Simulation summary

* cyclo[C(CHC)CH(O)CHCHCHCH]* → cyclo[C(CHC)CH(O)CHCCHCH]* + H* on Ru(101̄1): rev-vdW-DF2 (remark: this method missed its lab check) activation barrier from the adsorbed reactant 0.63 eV
* reaction MoH((CH3)3CN)2Cl* → Mo((CH3)3CN)2Cl* + H* on Mo(110): rev-vdW-DF2 (remark: this method missed its lab check; a ligand is bound by another atom than usual) activation barrier from the adsorbed reactant 0.54 eV